{"formula": "NaO3At", "sg": "R3c", "xc": "DFT (PBEsol)", "electron effective mass [m_e]": 0.24}
{"formula": "Cd3Sn2Se2Te3", "sg": "R3m", "case": "on the lattice of Pb3Sn2Se2Te3", "xc": "DFT (PBEsol)", "softest optical mode frequency at q = 0 (negative if unstable) [cm⁻¹]": -35.80}
{"formula": "TaW2", "sg": "Cmcm", "xc": "DFT (r2SCAN)", "atomic volume [Å3/atom]": 16.5}
{"formula": "Al2C", "sg": "P6_3/mmc", "xc": "rev-vdW-DF2", "remark": "doubtful", "mean density of states in a window of roughly ±0.2 eV centred on EF [states/eV per atom]": 0.051}